Computed values

half-Heusler MgCuBi (F-43m) by r²SCAN -> small-sphere absorption in water over the 400–700 nm range 6.6 μm²/μm³, small-sphere absorption in water over the 700–1350 nm range 3.4 μm²/μm³
La4NiAg (P21/m) by r²SCAN -> (ρλ)_max (worst transport axis) 35.3 ×10⁻¹⁶ Ω m²